Simulation summary

Task: estimate the HSE result for Ni3AgAl4 in Im-3m.
Answer: theoretical VBM–CBM gap 0.0 eV

Task: estimate the r²SCAN result for the Au_Ni defect (site 3 of 4) in tetragonal AlNi₉Hf₂ in P4/mmm (on 1 of 36 sublattice sites).
Answer: DOS within ~0.4 eV of E_F 0.556 states/eV per atom